First-principles data

Task: estimate the r2SCAN+rVV10 result for the band of the antisymmetric C-H stretch of CH3 bonded to N (the 2nd highest in wavenumber of 3 such; 4 modes per cell) at the reacting site after the step O-H* + Hf(NEtMe)4 → O-Hf(NEtMe)3* + HNEtMe on α-cristobalite SiO2(101) with 4.9 single silanols per nm² (1.6 nm² cell) (remark: such values missed their lab check in r2SCAN+rVV10; the product may have lower forms).
Answer: harmonic wavenumber (intensity-weighted mean) 3035 cm-1, anharmonic wavenumber (Morse estimate) 2902 cm-1 and harmonic wavenumber with D in place of H 2246 cm-1